Mg5Zr3 (space group P4/mmm); r²SCAN; first-neighbor distance r(Mg–Mg) 3.11 angstrom; first-neighbor distance r(Zr–Zr) 3.18 angstrom
CsNaFe2Br8 (space group P-1); r2SCAN+U+rVV10; Fe–Br nearest-neighbor distance 2.34 angstrom; Na–Br nearest-neighbor distance 2.88 angstrom; Cs–Br nearest-neighbor distance 3.60 angstrom
BaZn2Sn2 (space group I4/mmm); r²SCAN; first-neighbor distance r(Zn–Zn) 2.49 angstrom; Zn–Sn nearest-neighbor distance 2.87 angstrom; Ba–Zn nearest-neighbor distance 3.54 angstrom
LaGaSb2 (space group P6/mmm); r2SCAN+rVV10; first-neighbor distance r(Ga–Ga) 2.46 angstrom; Ga–Sb nearest-neighbor distance 2.87 angstrom; first-neighbor distance r(Sb–Sb) 3.11 angstrom; La–Sb nearest-neighbor distance 3.26 angstrom